DFT results

Task: estimate the r2SCAN result for CoSn2 (Fm-3m).
Answer: shear modulus μ 43.5 GPa, Young's modulus (Y) 115 GPa, Poisson's ratio ν 0.32, density 8.50 g/cm³, bulk modulus B 104 GPa and elastic anisotropy index Aᵁ 0.20

Task: estimate the HSE06 result for C12H13NO8 (P-1).
Answer: calculated direct band gap 4.34 eV and bandgap calculated with spin–orbit coupling (SOC) 4.32 eV

Task: estimate the r2SCAN+U shifted to the HSE06 gap result for MgMn4Si8O22 (P1).
Answer: static refractive index n(0) 1.76, ε_∞ 3.09, refractive index at 589 nm 1.54, double refraction at long wavelengths 0.226, birefringence Δn at 589 nm 0.845 and E_onset (direct absorption, α = 1/μm) 1.96 eV

Task: estimate the r2SCAN result for Y2RhCu (Amm2).
Answer: plasma energy 4.22 eV, Fermi velocity v_F (rms) 4.54 ×10⁵ m/s, ρ·λ 13.3 ×10⁻¹⁶ Ω m², ħω_p,min 3.42 eV, maximum plasma frequency 4.86 eV and electrical resistivity times electron mean free path (ρ·λ) for transport along the best axis 10.3 ×10⁻¹⁶ Ω m²

Task: estimate the r2SCAN+rVV10 result for C36H20F4N10O8 (P-1).
Answer: mean net atomic charge of C from Bader analysis 0.28 e, mean net atomic charge of H from Bader analysis 0.14 e, mean net atomic charge of O from Bader analysis -0.48 e, mean net atomic charge of N from Bader analysis -0.66 e and mean net atomic charge of F from Bader analysis -0.67 e

Task: estimate the r2SCAN + spin-orbit coupling result for In5As3S3 (Pmm2).
Answer: valence-band spin splitting 0.00 meV, valence-band spin-splitting coefficient α 0.20 eV Å, energy separation of the spin-split conduction bands 0.00 meV and spin-splitting strength α in the conduction band 0.11 eV Å

Task: estimate the r2SCAN shifted to the HSE06 gap result for Na4Pu3AsS8 (R-3m).
Answer: ordinary refractive index at 589 nm 2.92 and n_c(589 nm) 2.37

Task: estimate the r2SCAN result for Cu2HfSeS2 (C2/m).
Answer: per-atom electron population of the occupied Cu(3d) states 9.7, DOS-weighted average of E − E_VBM over occupied Cu 3d states -2.24 eV, per-atom electron population of the occupied Hf(5d) states 2.8, per-atom electron population of the occupied Se(4p) states 4.6, DOS-weighted average of E − E_VBM over occupied Se 4p states -3.07 eV and per-atom electron population of the occupied S(3p) states 4.8

Q: What does r2SCAN give for CaNpZr2O8 (Cmmm)?
A: The electron band mass is 21.00 mₑ.

Q: What does r2SCAN give for LaMg5Ga2 (Immm) (remark: metallic, and in good metals electrons carry most of the heat)?
A: The K/μ is 1.47, the longitudinal elastic wave velocity (v_l) is 5.15 km/s, the transverse sound velocity is 3.08 km/s, the mean sound velocity v_m is 3.41 km/s, the characteristic Debye temperature Θ is 356 K and the κ_ph,min is 0.78 W m-1 K-1.

Task: estimate the r2SCAN result for ErZnTl (P63/mmc).
Answer: interband part of Im ε(ω) at a photon energy of 0.5 eV 79, interband part of Im ε(ω) at a photon energy of 0.75 eV 48, interband part of Im ε(ω) at a photon energy of 1 eV 20, interband part of Im ε(ω) at a photon energy of 1.25 eV 23, interband part of Im ε(ω) at a photon energy of 1.5 eV 23 and interband part of Im ε(ω) at a photon energy of 2 eV 16

Task: estimate the r2SCAN result for Ca5MgCu2 (Immm).
Answer: absolute value of eQV_zz/h at the copper nucleus 5.65 MHz and highest zero-field quadrupole resonance frequency of the Cu nuclei 2.95 MHz

Q: What does r2SCAN+U give for PbCo(SeO4)2 (C2/m)?
A: The magnetic moment per atom is 0.00 μB per atom.

Q: What does r2SCAN give for MnPd3Ga2 (P4/mmm)?
A: The V/N is 14.7 A^3/atom.

Task: estimate the r2SCAN result for Ca2RhSi2 (C2/m).
Answer: PDOS(E_F) of calcium 3d orbitals per eV per atom of Ca 0.28, PDOS(E_F) of rhodium 4d orbitals per eV per atom of Rh 0.40 and PDOS(E_F) of silicon 3p orbitals per eV per atom of Si 0.36

Task: estimate the HSE06 result for Ba3TeO6 (R-3).
Answer: calculated band gap 5.20 eV